First-principles data

Formula  Symmetry  Theory  Result
Ca3LaIr8  P3m1, No. 156  r2SCAN  mean atoms-in-molecules (AIM) charge on Ca 1.37 e; mean atoms-in-molecules (AIM) charge on La 1.51 e; mean atoms-in-molecules (AIM) charge on Ir -0.70 e
Ca5Pt3  P6_3/mcm, No. 193  r2SCAN  average Bader volume per Ca atom 15.2 Å3; average Bader volume per Pt atom 41.1 Å3